compound	space group	method	result
PbFeZr(PO4)3	R3c	r2SCAN+U	average Bader volume of Pb 25.8 Å³; average Bader volume of Fe 7.7 Å³; average Bader volume of Zr 9.9 Å³; average Bader volume of P 2.8 Å³; average Bader volume of O 16.5 Å³
Ce₆PuO₁₂	R3̄, no. 148	r2SCAN+U	average Bader volume of Ce 17.2 Å³; average Bader volume of Pu 17.1 Å³; average Bader volume of O 14.7 Å³
La₅Mg₄Ag₄	I4/m, no. 87	r2SCAN	average Bader volume of La 28.8 Å³; average Bader volume of Mg 12.7 Å³; average Bader volume of Ag 39.8 Å³
Sc₈Ru₂Sn	Imm2, no. 44	r2SCAN	average Bader volume of Sc 13.7 Å³; average Bader volume of Ru 41.8 Å³; average Bader volume of Sn 41.6 Å³